Computed values

SrCa2NBi [P4/mmm, No. 123] was studied in PET-OMAD-S (machine-learned potential) (remark: doubtful: the cell and its end members may not have kept one structure), where its ΔH_mix relative to Ca3NBi (Pm-3m) and Sr3NBi (Pm-3m) equals 16.73 meV/atom.